Simulation summary

CH3 adsorbed on Rh(111), slab area 1.01 × 10⁻¹⁴ cm² per cell
functional: RPBE//rev-vdW-DF2
remark: at best metastable in rev-vdW-DF2; a forced packing, past saturation
coverage-averaged adsorption energy at 12.9/nm², per adsorbate, negative when stable: -0.31 eV

O vacancy near the amorphous Al2O3/amorphous InGa3Zn2O8 interface, 1.3 Å into the amorphous Al2O3 from interface 2, total charge +2, reaction: H in the O vacancy + H on a nearby anion → the vacancy + H2
functional: HISS
remark: one path at one site in one model; not checked against measurements
reverse activation energy: 0.48 eV